Computed values

low quartz (O2Si), Ag at the Si position (Ag_Si), spin magnetic moments of 2 and 1 μB in charge states +1 and 0, respectively / r²SCAN (remark: the same atoms are lower as another defect; one charge would lose its carrier to a band; such values missed their lab check) / effective phonon energy at charge +1, +1/0 configuration coordinate: 12 meV / Franck–Condon relaxation energy in charge state 0 after a vertical transition from charge state +1: 0.64 eV / Huang–Rhys factor in charge state 0, starting from the geometry of charge state +1: 23 / effective phonon energy at charge 0, +1/0 configuration coordinate: 15 meV / full width at half maximum of the emission band at 0 K for electron capture at charge +1: 0.50 eV
GaInO4Zn [P2/m, monoclinic], vacancy-Mg pair (V_In–Mg_Zn), with an ordered cation distribution, In sublattice site surrounded by 6 O at 2.19 Å on average, net spin moment 1 μB when the charge is 0 and 2 μB when it is -1, in a metastable geometry when it is 0 / DD-r2SCAN (remark: the same atoms are lower as another defect; may be a broken-symmetry spin state; the pair isn't bound at some charges; such values missed their lab check) / effective phonon energy at charge 0, 0/-1 configuration coordinate: 20 meV / Franck–Condon relaxation energy in charge state -1 after a vertical transition from charge state 0: 1.03 eV / Huang–Rhys factor in charge state -1, starting from the geometry of charge state 0: 33 / effective phonon energy at charge -1, 0/-1 configuration coordinate: 26 meV / full width at half maximum of the emission band at 0 K for electron capture at charge 0: 0.47 eV
MgO, Mg vacancy (V_Mg), spin magnetic moments of 1 and 0 μB in charge states -1 and -2, respectively / r²SCAN (remark: less sure for a partly filled level; such values missed their lab check) / effective phonon energy at charge -1, -1/-2 configuration coordinate: 60 meV / Franck–Condon relaxation energy in charge state -2 after a vertical transition from charge state -1: 0.57 eV / Huang–Rhys factor in charge state -2, starting from the geometry of charge state -1: 6.8 / effective phonon energy at charge -2, -1/-2 configuration coordinate: 72 meV / full width at half maximum of the emission band at 0 K for electron capture at charge -1: 0.53 eV
rutile O2Sn [P42/mnm, tetragonal], Al at the Sn position (Al_Sn), spin magnetic moments of 2 and 1 μB in charge states +1 and 0, respectively / HSE06 (remark: such values missed their lab check) / effective phonon energy at charge +1, +1/0 configuration coordinate: 27 meV / Franck–Condon relaxation energy in charge state 0 after a vertical transition from charge state +1: 1.10 eV / Huang–Rhys factor in charge state 0, starting from the geometry of charge state +1: 30 / effective phonon energy at charge 0, +1/0 configuration coordinate: 31 meV / full width at half maximum of the emission band at 0 K for electron capture at charge +1: 0.43 eV
wurtzite GaN [P63mc], Al on Ga's site next to P on N's site, net spin 1 μB at charge +1 and 0 μB at charge 0 / r²SCAN (remark: the pair isn't bound at some charges; one charge would lose its carrier to a band; depends on the cell's size; such values missed their lab check) / effective phonon energy at charge +1, +1/0 configuration coordinate: 28 meV / Franck–Condon relaxation energy in charge state 0 after a vertical transition from charge state +1: 0.25 eV / Huang–Rhys factor in charge state 0, starting from the geometry of charge state +1: 4.1 / effective phonon energy at charge 0, +1/0 configuration coordinate: 40 meV / full width at half maximum of the emission band at 0 K for electron capture at charge +1: 0.32 eV
α-Al2O3, Na at the Al position (Na_Al), total magnetic moment 2 μB for q = +2 and 3 μB for q = +1, metastable configuration at q = +1 / HISS (remark: the spin is unsure; a lower electronic state was found; such values missed their lab check) / effective phonon energy at charge +2, +2/+1 configuration coordinate: 87 meV / Franck–Condon relaxation energy in charge state +1 after a vertical transition from charge state +2: 5.41 eV / Huang–Rhys factor in charge state +1, starting from the geometry of charge state +2: 99 / effective phonon energy at charge +1, +2/+1 configuration coordinate: 53 meV / full width at half maximum of the emission band at 0 K for electron capture at charge +2: 1.61 eV
monoclinic O2Zr, Ti at the Zr position (Ti_Zr), spin magnetic moments of 2 and 1 μB in charge states +2 and +1, respectively / DD-r2SCAN (remark: the same atoms are lower as another defect; such values missed their lab check) / effective phonon energy at charge +2, +2/+1 configuration coordinate: 34 meV / Franck–Condon relaxation energy in charge state +1 after a vertical transition from charge state +2: 1.33 eV / Huang–Rhys factor in charge state +1, starting from the geometry of charge state +2: 32 / effective phonon energy at charge +1, +2/+1 configuration coordinate: 37 meV / full width at half maximum of the emission band at 0 K for electron capture at charge +2: 0.58 eV
zinc-blende ZnS [F-43m], P on S's site, net spin 0 μB at charge +3 and 1 μB at charge +2 / HSE06 (remark: it has rearranged away from the named sites; one charge is never the lowest (negative U); one vibration describes it poorly; such values missed their lab check) / effective phonon energy at charge +3, +3/+2 configuration coordinate: 32 meV / Huang–Rhys factor in charge state +2, starting from the geometry of charge state +3: 100 / effective phonon energy at charge +2, +3/+2 configuration coordinate: 22 meV / full width at half maximum of the emission band at 0 K for electron capture at charge +3: 0.33 eV
polar orthorhombic HfO2 [Pca21, orthorhombic], native O interstitial (O_i), total magnetic moment 0 μB for q = +2 and 1 μB for q = +1, metastable configuration at q = +2 / r²SCAN (remark: one charge is never the lowest (negative U); one vibration describes it poorly; one charge would lose its carrier to a band; such values missed their lab check) / effective phonon energy at charge +2, +2/+1 configuration coordinate: 38 meV / Huang–Rhys factor in charge state +1, starting from the geometry of charge state +2: 160 / effective phonon energy at charge +1, +2/+1 configuration coordinate: 21 meV / full width at half maximum of the emission band at 0 K for electron capture at charge +2: 1.02 eV
AlN, P at the N position (P_N), spin magnetic moments of 0 and 1 μB in charge states +4 and +3, respectively / r²SCAN (remark: it has rearranged away from the named sites; the same atoms are lower as another defect; an unsure charge correction; one vibration describes it poorly; one charge would lose its carrier to a band; such values missed their lab check) / effective phonon energy at charge +4, +4/+3 configuration coordinate: 45 meV / Huang–Rhys factor in charge state +3, starting from the geometry of charge state +4: 68 / effective phonon energy at charge +3, +4/+3 configuration coordinate: 37 meV / full width at half maximum of the emission band at 0 K for electron capture at charge +4: 0.56 eV